DFT results

RPBE//rev-vdW-DF2 gives the reaction MoO(OH)Br2* → MoO2Br2* + H* on Mo(321) an activation energy from the adsorbed reactant of 0.66 eV.
rev-vdW-DF2 gives the elementary step CH3C(C)CCH3* + * → CH3C(C)CCH2* + H* on Ru(0001) (remark: this method missed its lab check) an activation energy from the adsorbed reactant of 0.33 eV.